SrLi intermetallic in #221
functional: GGA-PBEsol
density of states within about 0.4 eV of the Fermi energy: 0.957 states/eV per atom
intraband plasma frequency ωp (isotropic average): 4.649 eV
orientation-averaged ρλ product: 12.50 10⁻¹⁶ Ω m²
mixing energy relative to Sr and Li in the Im3̄m structure: 20.85 meV per atom